First-principles data

tetragonal tungsten trioxide in P4/nmm, No. 129, substitutional vanadium on the W site, 1 out of 8 by DFT-HSE06 (remark: doubtful) -> total spin magnetic moment of the cell 0.500 μB, largest local spin magnetic moment μ_spin 0.098 μB
Rb6HgS4 in P63mc, No. 186, Au_Hg, 1 out of 4 by DFT (LDA) -> total spin magnetic moment of the cell 1.001 μB, largest local spin magnetic moment μ_spin 0.234 μB
tetragonal scheelite bismuth vanadate, Cd_V, 1 out of 4 by AM05 -> total spin magnetic moment of the cell 0.945 μB, largest local spin magnetic moment μ_spin 0.178 μB
Rb2FeSe2O6 in R-3m, neutral Se vacancy, 44-atom cell by vdW-DF-cx (remark: doubtful: the moment doesn't fit the electron count, so bands are partly filled on this k-mesh) -> total spin magnetic moment of the cell 17.45 μB, largest local spin magnetic moment μ_spin 3.827 μB
Ca2AgO6I in R3, neutral Ca vacancy (site 2 of 2), 30-atom cell by DFT-PBEsol (remark: doubtful: the moment doesn't fit the electron count, so bands are partly filled on this k-mesh) -> total spin magnetic moment of the cell 0.566 μB, largest local spin magnetic moment μ_spin 0.129 μB
InGa4N5 in Imm2, No. 44, C_N (next to 2 Ga and 2 In), 1 out of 15 by DFT-PBEsol (remark: doubtful: the moment doesn't fit the electron count, so bands are partly filled on this k-mesh) -> total spin magnetic moment of the cell 0.832 μB, largest local spin magnetic moment μ_spin 0.280 μB
Ba3In2O5Se in P4/mmm, No. 123, Bi_Se, 1 out of 4 by optB88-vdW (remark: doubtful) -> total spin magnetic moment of the cell 0.257 μB, largest local spin magnetic moment μ_spin 0.136 μB
Si2CN4 in Aea2, No. 41, Ni_Si, 12.5% Ni doping by PBEsol+U -> total spin magnetic moment of the cell 3.996 μB, largest local spin magnetic moment μ_spin 1.923 μB
8H-ZnS in P63mc, Ti substituting for Zn (site 4 of 4), 1 in 24 by r2SCAN+D3(BJ) -> total spin magnetic moment of the cell 2 μB, largest local spin magnetic moment μ_spin 1.477 μB
In6GaAlN8 in Cm, neutral In vacancy (site 2 of 6), 32-atom cell by DFT-r2SCAN -> total spin magnetic moment of the cell 3 μB, largest local spin magnetic moment μ_spin 0.695 μB
Mg3Cd3Se2Te4 in P3m1, No. 156, In_Cd (site 1 of 3), 1 out of 9 by DFT-HSE06 (remark: doubtful) -> total spin magnetic moment of the cell 0.500 μB, largest local spin magnetic moment μ_spin 0.141 μB
Sr3Fe2GaO9 in P-3m1, neutral Sr vacancy (site 1 of 2), 45-atom cell by HISS -> total spin magnetic moment of the cell 19 μB, largest local spin magnetic moment μ_spin 3.300 μB